- Li2GeTeO6 (R3, #146): r2SCAN+rVV10, from the elastic constants compressional wave speed in the polycrystal 5.60 km/s, polycrystalline shear wave velocity vs 2.95 km/s, ΘD (elastic) 405 K
- KCrO2 (R-3m): r2SCAN+U maximum local moment m_max 2.47 μ_B, μ0M 0.00 T, magnetic energy difference ΔE = E_other − EFM (lowest-energy other order) -3 meV per magnetic atom
- monoclinic Lu2O3: DFT-r2SCAN mass density 10.28 g cm⁻³, ΔE vs. competing phases 43 meV/atom, E_coh 7.25 eV per atom [experimental value: Lu2O3 (Mn2O3 type, Ia-3): density = 9.423 g/cm³ (293 K, X-ray)]
- Li2CuAuTe2 (P-4m2): DFT-HSE06 calculated energy gap 1.45 eV